DFT results

HSE06 ΔSCF on r2SCAN+rVV10 geometries gives a Ru atom (in O4Ru; bonded to 4 O) of reacted RuO4 (turned into CH3O4Ru (with CH3 from the slab, on Si)) on CH₃-terminated amorphous SiO₂ (4.1 Si-CH₃ nm⁻²) (adsorbed at a surface density of 0.69 × 10¹⁴ per cm²) (remark: its lab check passed, but had no case like this; one small patch, and a learned potential made the glass; its calibration, in a metal, may not carry over; other products may be lower; less sure, as electrons probably drifted into a level that the hole pulls down; functionals disagree widely; less sure for a transition metal in a compound) a Ru 3d5/2 core-electron binding energy (CEBE) from the adsorbate-free substrate's vacuum level on a scale anchored to one measured line of 291.91 eV. PBEsol ΔSCF on r2SCAN+rVV10 geometries gives a Ru atom (in H2O4Ru; bonded to 4 O, and to 3 Si of the surface) of reacted RuO4 (split into Ru (on Si), 2 × OH (with H from the slab, on Si) and 2 × O (on Si)) on Si(111), with one H on each top Si atom (coverage 0.87 per nm²) (remark: its lab check passed, but had no case like this; its calibration, in a metal, may not carry over; other products may be lower; less sure, as electrons probably drifted into a level that the hole pulls down; less sure for a transition metal in a compound) a Ru 3d5/2 core-electron binding energy (CEBE) from the adsorbate-free substrate's vacuum level on a scale anchored to one measured line of 283.33 eV. HSE06 ΔSCF on r2SCAN+rVV10 geometries gives a Ru atom (in C7H9Ru; bonded to 5 C, and to 3 O of the surface) of the adsorbed product of the step O-H* + Ru(EtCp)2 → O-Ru(EtCp)* + EtCpH on hydroxyl-terminated α-Al₂O₃(0001) at a bridging OH coverage of 15.3 nm⁻² (adsorbed at a surface density of 0.73 × 10¹⁴ per cm²) (remark: its lab check passed, but had no case like this; its calibration, in a metal, may not carry over; the product may have lower forms; less sure for a transition metal in a compound) a Ru 3d5/2 core-electron binding energy (CEBE) from the adsorbate-free substrate's vacuum level on a scale anchored to one measured line of 284.45 eV. PBEsol ΔSCF on r2SCAN+rVV10 geometries predicts that a surface Ru atom (bonded to H and 9 Ru, and to C of the adsorbate; 1.0 Å below the adsorbate-free surface's top heavy atom) beside the adsorbed product of the step Ru(dmbd)(CO)3 → C9H9O3Ru* + H* (Ru(dmbd)(CO)3 dissociates at a C-H bond of one of the diene's methyls; dmbd = 2,3-dimethylbutadiene) on Ru(0001) surface with a 1/4 ML p(2×2) oxygen adlayer in hcp hollow sites (adsorbed at a surface density of 0.99 × 10¹⁴ per cm²) (remark: its lab check passed, but had no case like this; the product may have lower forms) has a Ru 3d5/2 core-level binding energy relative to E_F (calibrated against one experimental peak) of 279.65 eV and a Ru 3d5/2 CLS relative to the substrate component of -0.34 eV. PBEsol ΔSCF on r2SCAN+rVV10 geometries gives a surface Ru atom (bonded to 6 Al and 4 Ru, and to Cl and Mo of the adsorbate; 0.3 Å above the adsorbate-free surface's top heavy atom) beside reacted MoO2Cl2 (split into Cl2MoO (on Al and Ru) and O (on Al and Ru)) on bare RuAl (110) substrate (adsorbed at a surface density of 1.00 × 10¹⁴ per cm²) (remark: its lab check passed, but had no case like this; its calibration, in a metal, may not carry over; other products may be lower) a Ru 3d5/2 core-level binding energy relative to E_F (calibrated against one experimental peak) of 279.16 eV. RPBE ΔSCF on r2SCAN+rVV10 geometries predicts that a Ru atom (bonded to 6 C, and to 4 Mo of the surface) of intact adsorbed Ru(EtCp)2 on uncovered (110) face of molybdenum (adsorbed at a surface density of 0.89 × 10¹⁴ per cm²) (remark: its lab check passed, but had no case like this; partly dissociated, with a bond stretched by over 18%; its calibration, in a metal, may not carry over; less sure for a transition metal in a compound) has a Ru 3d5/2 core-level binding energy relative to E_F (calibrated against one experimental peak) of 279.66 eV.